Computed values

With HSE06 hybrid DFT, we obtain for a neutral O vacancy (next to 5 Mg and 1 V) in CaMg6VO8 [P4/mmm] (32-atom cell) (remark: doubtful) a theoretical widest gap in the density of states around EF of 2.778 eV. With HSE06 hybrid DFT, we obtain for a neutral Se antisite on the Pb site (Se_Pb) (site 2 of 3) in Pb₃SnSSe₃ [R3m] (32-atom simulation cell) a theoretical widest gap in the density of states around EF of 0.731 eV and a theoretical energy of the lowest unoccupied state relative to the highest occupied state of 0.731 eV. With HSE06+D3(BJ), we obtain for a neutral Ga antisite on the Se site (Ga_Se) (site 6 of 7) in Ga₇AlSe₇S [P3m1] (48-atom simulation cell) (remark: doubtful: the k-mesh, or the interpolation on it, may be too coarse) a theoretical widest gap in the density of states around EF of 0.770 eV, a total magnetization of the cell of 0.500 Bohr magnetons and a maximum atom-resolved spin moment of 0.098 Bohr magnetons. With r²SCAN+D3(BJ)-ATM, we obtain for a neutral Sc monovacancy (V_Sc) (site 4 of 4) in Sc₄In₂AlN₇ [Cm] (42-atom simulation cell) a theoretical widest gap in the density of states around EF of 1.720 eV and a theoretical energy of the lowest unoccupied state relative to the highest occupied state of 0.000 eV. With r2SCAN meta-GGA, we obtain for Na on the Li site (Na_Li) in layered LiNbO₂ (25% Na-doped) a theoretical widest gap in the density of states around EF of 2.326 eV and a theoretical energy of the lowest unoccupied state relative to the highest occupied state of 1.829 eV. With PBEsol+SOC, we obtain for V substituting for Sr in rock-salt SrO [Fm-3m] (1 in 16) a theoretical widest gap in the density of states around EF of 2.204 eV and a theoretical energy of the lowest unoccupied state relative to the highest occupied state of 0.695 eV. As measured, undoped SrO (Fm-3m) has a band gap of 5.77 eV. Calculations on Hf₃ZrS₂Se₆ [Cm] with HSE06+D3(BJ) yield a theoretical widest gap in the density of states around EF of 1.180 eV and a theoretical energy of the lowest unoccupied state relative to the highest occupied state of 1.180 eV. Calculations on K2NaInI4 [P2/m] with DD-RSH-CAM yield a theoretical widest gap in the density of states around EF of 4.441 eV and a theoretical energy of the lowest unoccupied state relative to the highest occupied state of 4.441 eV. With TASK, we obtain for Sn substituting for P in In3Al3PAs5 [P1] (1 in 4) a theoretical widest gap in the density of states around EF of 1.671 eV and a theoretical energy of the lowest unoccupied state relative to the highest occupied state of 0.000 eV. Calculations on Sb substituting for Si in Ga2SiS [I-42d] (10% Sb) with r2SCAN meta-GGA yield a theoretical widest gap in the density of states around EF of 1.650 eV and a theoretical energy of the lowest unoccupied state relative to the highest occupied state of 0.000 eV. Calculations on Al₂₆TeP₂₇ [F-43m] with r²SCAN+D3(BJ)-ATM yield a theoretical widest gap in the density of states around EF of 0.369 eV and a theoretical energy of the lowest unoccupied state relative to the highest occupied state of 0.000 eV. With HSE06+D3(BJ), we obtain for a neutral Se monovacancy (V_Se) (site 2 of 4) in Se₂S [P1] (36-atom simulation cell) a theoretical widest gap in the density of states around EF of 2.067 eV and a theoretical energy of the lowest unoccupied state relative to the highest occupied state of 2.067 eV. With DFT-LDA, we obtain for Pb on the Si site (Pb_Si) in thortveitite-type Y₂Si₂O₇ (1-in-6 replacement) a theoretical widest gap in the density of states around EF of 2.954 eV and a theoretical energy of the lowest unoccupied state relative to the highest occupied state of 2.954 eV. Calculations on Be on the Sb site (Be_Sb) (site 2 of 3) in SbTe [P-3m1] (1-in-18 replacement) with HSE06 hybrid DFT yield a theoretical widest gap in the density of states around EF of 0.230 eV and a theoretical energy of the lowest unoccupied state relative to the highest occupied state of 0.000 eV. Calculations on a neutral P monovacancy (V_P) in LaCrP₂O₈ [P-3] (36-atom simulation cell) with PBE0 (remark: doubtful) yield a theoretical widest gap in the density of states around EF of 1.441 eV. With optB88-vdW, we obtain for Hf on the La site (Hf_La) in La₂Sn₂O₇ pyrochlore (1-in-8 replacement) a theoretical widest gap in the density of states around EF of 2.653 eV and a theoretical energy of the lowest unoccupied state relative to the highest occupied state of 0.000 eV. In the lab, undoped La2Sn2O7 (pyrochlore, Fd-3m) shows a band gap of 4.3 eV.